Simulation summary

| Compound | Space group | Case | Theory | Remark | Result |
|---|---|---|---|---|---|
| InSrClBr2 (010) surface | P2_1/m | 7.1 Å thick | r²SCAN+SOC | - | specific surface energy 0.22 J/m² |
| Al8In (100) surface | I4/mmm | 17.6 Å thick | HSE | doubtful: it includes the strain energy of another functional's geometry | specific surface energy 0.90 J/m² |
| ScSrAs (100) surface | P4/nmm | 6.4 Å thick | MS-B86bl | - | near-Fermi-level density of states (DOS, window half-width ≈ 0.2 eV) 0.741 states/eV per atom |
| rock salt InAs | - | - | DFT-LDA | - | near-Fermi-level density of states (DOS, window half-width ≈ 0.4 eV) 0.551 states/eV per atom |
| CoPd2Ni9 | P4/mmm | - | r²SCAN | - | near-Fermi-level density of states (DOS, window half-width ≈ 0.4 eV) 1.108 states/eV per atom; DOS spin polarization near EF -74.34 %; maximum spin magnetic moment on a single atom 2.114 μB |
| CaCrF6 | R-3 | - | GGA-PBEsol | - | near-Fermi-level density of states (DOS, window half-width ≈ 0.4 eV) 0.513 states/eV per atom; DOS spin polarization near EF 100 %; maximum spin magnetic moment on a single atom 1.687 μB |
| Ge3O4 | - | (010) film, about 12 Å thick | HSE | - | E_vac − E_CBM 3.81 eV |
| Al4Pt2Ti (0001) surface | R-3m | 13.8 Å thick | HSE12s | - | near-Fermi-level density of states (DOS, window half-width ≈ 0.2 eV) 0.179 states/eV per atom; DOS spin polarization near EF -12.36 %; maximum spin magnetic moment on a single atom 0.834 μB |